Calculated properties

At the HISS level, PtZr2Ge2(100) [#127] (t_film = 6.5 Å) (remark: doubtful: it includes the strain energy of another functional's geometry) shows a surface energy of 1.75 J/m².
At the AM05 level, MnNi3 [P63/mmc] shows a density of states within about 0.2 eV of the Fermi level of 1.437 states/eV per atom, a spin polarisation near the Fermi level of 4.06 % and a largest spin moment on one atom of 2.938 μB. As measured, MnNi3 (Pm-3m) has an ordered moment of 3.18 μB (for Mn, ordered alloy, average Mn moment).
At the OFR2 level, Ta2NbV2C5 [#166] shows a density of states within about 0.4 eV of the Fermi level of 0.430 states/eV per atom.
According to r²SCAN, a (001)-oriented film of zinc tungstate (ZnWO4) (thickness ≈ 8 Å, indexed as {101} in the underlying tetragonal cell, S substituted for the outermost O) has an ionization energy of 6.92 eV.
According to r²SCAN+D3(BJ)-ATM, P substituting for Se (site 6 of 7) in Sn3GeSSe7 [Cm] (1 in 21) has a substitution energy of 2.03 eV.
According to LDA, neutral antisite Y on the Pd sublattice in AlPd2Y [#194] (periodic cell with 32 atoms) has a density of states within about 0.4 eV of the Fermi level of 0.561 states/eV per atom.
According to HISS, Al2Ga6N5P3 [#8] has a density of states within about 0.4 eV of the Fermi level of 0.006 states/eV per atom.
According to r²SCAN, YKTe2(10-10) [#166] (t_film = 7.7 Å) has a mean distance to the nearest neighbour of 3.066 Å, a distance between the film's outermost nuclei of 8.997 Å and a shortest distance between two atoms of 2.783 Å.
According to HSE06, ordered AlP0.5As0.5(100) [#31] (t_film = 5.9 Å) has a calculated smallest direct gap of 2.080 eV.
At the BEEF-vdW level, SnLa3O3 [#2] (remark: doubtful) shows a density of states within about 0.4 eV of the Fermi level of 0.231 states/eV per atom.
According to PBEsol, GaFe2Mn(010) [#71] (t_film = 10.0 Å) has a work function of 4.52 eV.
According to MACE-MPA-0 (machine-learned potential), GaCd2LiSe3S [#8] has a transverse speed of sound in a polycrystal of 1.890 km/s and an elastic Debye temperature of 212.1 K.
At the HSE06 level, neutral antisite Co on the Pt sublattice in PtCo3Sc2 [#194] (vs. pure elements, 36 atoms/cell) (remark: doubtful: it includes the strain energy of another functional's geometry) shows a formation energy of 1.52 eV.
According to HSE06, Fe4ZrSi2(100) [#136] (t_film = 10.3 Å) has a density of states within about 0.2 eV of the Fermi level of 0.353 states/eV per atom, a spin polarisation near the Fermi level of -8.22 % and a largest spin moment on one atom of 3.100 μB.
According to LDA, ordered Sb2Se0.5Te2.5 [#10] has a reflectance at 589 nm of 72.14 %, a refractive index at 589 nm of 4.335, an extinction coefficient at 589 nm of 5.813, a refractive index at 193 nm of 1.511 and an extinction coefficient at 193 nm of 1.260.
At the PET-MAD-S 1.6 (machine-learned potential) level, a substitutional Ag impurity at the Pd site in Al2PdPtZr2 [#187] (1-in-6 replacement) shows a substitution energy of 1.25 eV.
According to r²SCAN, Ni2CoSe4 [#12] has a lattice constant a of 11.89 Å, a lattice constant b of 3.574 Å, a lattice constant c of 6.119 Å, a density of 7.166 g/cm³, a mean distance to the nearest neighbour of 2.388 Å and a β of the conventional cell of 118.7 °.
According to SOGGA, Zr6FeNi [Fmmm] has a magnetic moment of 0.04 μB per atom.
According to SevenNet-0 (machine-learned potential), the (11-20) surface of KICl2 [P63/mmc] (10.0 Å film) has a surface energy of 0.08 J/m².
According to HSE06, Co3TaTi2(001) [#74] (t_film = 11.8 Å) (remark: doubtful: it includes the strain energy of another functional's geometry) has a surface energy of 2.66 J/m².
At the HISS+SOC level, ZnCaSbH(11-20) [#166] (t_film = 10.8 Å) (remark: doubtful: it includes the strain energy of another functional's geometry) shows a surface energy of 0.53 J/m².
According to PBEsol, a neutral H interstitial in Ga6Ni4Ba [#187] (vs. pure elements, 33 atoms/cell) (remark: doubtful: a label or description may not fit the structure that was computed) has a formation energy of -0.02 eV.
At the MACE-MPA-0+D3(BJ) (machine-learned potential) level, CoScCs2Br6 [#164] shows a lowest optical phonon at the zone centre (negative if imaginary) of 28.08 cm⁻¹.
At the PBEsol level, the (001) surface of MnB [Cmcm] (13.2 Å film) shows a density of states within about 0.2 eV of the Fermi level of 0.527 states/eV per atom, a spin polarisation near the Fermi level of 10.99 % and a largest spin moment on one atom of 2.577 μB.
At the r²SCAN+D3(BJ)-ATM level, a two-dimensional crystal of zirconium tetrafluoride (ZrF4) [#68] (3-layer) shows an ionization energy of 10.35 eV.
At the PBEsol level, a (10-10)-oriented film of SnPbS2 (~8 Å thick ({211} of the parent cubic lattice)) shows a lattice constant a of 4.112 Å, a lattice constant b of 20.18 Å, a mean distance to the nearest neighbour of 2.657 Å and a height between the outermost atoms of 6.767 Å.
According to revPBE0, MgCaGe [#129] has a calculated band gap of 1.20 eV.
At the PBEsol level, Mo4W3Ta(010) [#71] (t_film = 11.2 Å) shows a density of states within about 0.2 eV of the Fermi level of 0.655 states/eV per atom.
At the r²SCAN level, Al3PtRhRu [#38] shows a lattice constant a of 3.089 Å, a lattice constant b of 4.175 Å and a lattice constant c of 12.55 Å.
According to r²SCAN+rVV10, GaCoMo(110) [#216] (t_film = 9.8 Å) has a surface energy of 3.00 J/m².
According to WC, La2AuSi2 [C2/m] has a formation energy of -0.79 eV per atom.
According to HSE06, a substitutional Bi impurity at the Ca site in orthorhombic VCaO3 (1-in-8 replacement) (remark: doubtful: the cells may be in different spin or electronic states, so their differences needn't come from the stated change) has a net spin moment of the cell of 9 μB.